B2 FeAl, non-spin-polarized by DFT-r2SCAN => total magnetic moment per atom 0.00 μB per atom
Cu2ZnSiSe4 in No. 31 by DFT-HSE06 => theoretical electronic band gap 1.68 eV [measured: band gap = 2.2 eV (orthorhombic, wurtzite-derived)]
Ca3Ni2H9 in P-3m1 by DFT-r2SCAN => shear modulus μ 50 GPa, modulus of elasticity in tension 122 GPa
CaLa2SnN in P4/mmm, (001) surface by DFT-r2SCAN => surface energy 0.84 J m⁻²